Calculations on a neutral Zn-site vacancy ($\mathrm{V_{Zn}}$) (site 1 of 4) in trigonal MgCdZn$_4$O$_6$ (P3m1) (pure-element reservoirs, 36-atom supercell) with DFT (PBEsol) yield a formation enthalpy of 5.37 eV. With r2SCAN+D3(BJ), we obtain for a neutral In-site vacancy ($\mathrm{V_{In}}$) in orthorhombic Al$_2$InN$_3$ (Cmc2$_1$) (pure-element reservoirs, 48-atom supercell) (remark: doubtful: it includes the strain energy of another functional's geometry) a formation enthalpy of 6.36 eV. Calculations on a neutral O-site vacancy ($\mathrm{V_{O}}$) (site 5 of 5) in monoclinic TaNbO$_5$ (Pm) (pure-element reservoirs, 28-atom supercell) with SevenNet-l3i5 (machine-learned potential) yield a formation enthalpy of 5.00 eV. Calculations on a neutral Pt-site vacancy ($\mathrm{V_{Pt}}$) in Cu3Au-type Cu$_3$Pt (32-atom simulation cell, Cu-rich chemical potentials) with DFT (PBEsol) yield a formation enthalpy of 1.49 eV. With PBE+D3(BJ), we obtain for the V_W^{0} defect in WMoP2Cl2 (P3m1) (supercell size: 24 atoms, reference: pure elements) a formation enthalpy of 2.13 eV. Calculations on neutral antisite N on the Al sublattice ($\mathrm{N_{Al}}$) in cubic Al$_3$GaN$_4$ (Pm$\bar{3}$m) (pure-element reservoirs, 32-atom supercell) with DFT (PBE) (remark: doubtful: it includes the strain energy of another functional's geometry) yield a formation enthalpy of 8.80 eV. With LAK, we obtain for a neutral N-site vacancy ($\mathrm{V_{N}}$) in tetragonal Ge$_2$SiN$_4$ (I$\bar{4}$2d) (pure-element reservoirs, 28-atom supercell) (remark: doubtful: it includes the strain energy of another functional's geometry) a formation enthalpy of 3.75 eV. With DFT (PBEsol), we obtain for a neutral Hf-site vacancy ($\mathrm{V_{Hf}}$) in orthorhombic HfZrTi$_2$N$_4$ (Pmm2) (pure-element reservoirs, 32-atom supercell) a formation enthalpy of 4.13 eV. With DFT-LDA, we obtain for a neutral S-site vacancy ($\mathrm{V_{S}}$) (site 1 of 2) in monoclinic Pb$_5$S$_3$Se$_2$ (C2/m) (pure-element reservoirs, 30-atom supercell) (remark: doubtful: it includes the strain energy of another functional's geometry) a formation enthalpy of 2.50 eV. With RPBE, we obtain for a neutral O-site vacancy ($\mathrm{V_{O}}$) (next to 1 Al and 3 Ga) in monoclinic GaAlO$_3$ (Cm) (pure-element reservoirs, 30-atom supercell) (remark: doubtful: it includes the strain energy of another functional's geometry) a formation enthalpy of 4.21 eV. With DFT (PBE), we obtain for a neutral Te-site vacancy ($\mathrm{V_{Te}}$) in trigonal Cd$_2$SeTe (P3m1) (pure-element reservoirs, 36-atom supercell) a formation enthalpy of 2.11 eV. Calculations on a neutral N-site vacancy ($\mathrm{V_{N}}$) (next to 5 Sc and 1 Y) in monoclinic YSc$_6$AlN$_8$ (C2/m) (pure-element reservoirs, 32-atom supercell) with DFT (PBE) yield a formation enthalpy of 3.37 eV. With DFT (PBE), we obtain for a neutral Ga-site vacancy ($\mathrm{V_{Ga}}$) in orthorhombic ScGaAlN$_3$ (Imm2) (pure-element reservoirs, 30-atom supercell) a formation enthalpy of 4.71 eV. With DFT (PBEsol), we obtain for a neutral O-site vacancy ($\mathrm{V_{O}}$) (site 3 of 3) in orthorhombic NbTi$_3$O$_8$ (Cmmm) (pure-element reservoirs, 24-atom supercell) a formation enthalpy of 5.42 eV. Calculations on neutral antisite Cd on the As sublattice ($\mathrm{Cd_{As}}$) (4-fold site) in trigonal BaSrCd$_4$As$_4$ (P$\bar{3}$m1) (pure-element reservoirs, 30-atom supercell) with SevenNet-l3i5 (machine-learned potential) yield a formation enthalpy of 1.59 eV. With DFT (r2SCAN), we obtain for a neutral Nb-site vacancy ($\mathrm{V_{Nb}}$) in tetragonal NbP (I4$_1$md) (36-atom supercell at +1% equibiaxial strain parallel to (001), P-rich growth conditions) (remark: doubtful) a formation enthalpy of 2.49 eV. Calculations on neutral antisite Ge on the Sn sublattice ($\mathrm{Ge_{Sn}}$) in rhombohedral SnGe$_2$Si$_5$ (R3m) (pure-element reservoirs, 32-atom supercell) with MACE-MPA-0 (machine-learned potential) yield a formation enthalpy of -0.48 eV. Calculations on a neutral Zn-on-Hg antisite in Zn2HgSeTe2 (P3m1) (24-atom cell, from the pure elements) with PBE+D3 (remark: doubtful: it includes the strain energy of another functional's geometry) yield a formation enthalpy of -1.01 eV. With DFT (PBE), we obtain for neutral antisite Se on the Sb sublattice ($\mathrm{Se_{Sb}}$) (site 1 of 2) in a sheet of GeSb$_2$SeTe$_3$ (pure-element reservoirs, 28-atom supercell) a formation enthalpy of 0.92 eV. Calculations on a neutral Ti-on-Zr antisite in ZrTiNO (R3m) (28-atom cell, from the pure elements) with DFT (r2SCAN) yield a formation enthalpy of 0.02 eV. Calculations on a neutral Si-on-Sn antisite in Sn2GeSiO8 (C2/m) (36-atom cell, from the pure elements) with DFT (PBEsol) yield a formation enthalpy of -2.64 eV. Calculations on a neutral Pd-on-Na antisite in Na4Pd3AuPb4 (C222) (24-atom cell, from the pure elements) with DFT (r2SCAN) (remark: doubtful: it includes the strain energy of another functional's geometry) yield a formation enthalpy of 0.67 eV. Calculations on a neutral La vacancy in FeB-type LaSi (Pnma) (32-atom cell, Si-rich) with DFT (PBEsol) yield a formation enthalpy of 1.59 eV. With TPSS, we obtain for a neutral O-site vacancy ($\mathrm{V_{O}}$) (site 6 of 6) in triclinic SnSiGeO$_6$ (P1) (pure-element reservoirs, 27-atom supercell) (remark: doubtful: it includes the strain energy of another functional's geometry) a formation enthalpy of 3.44 eV.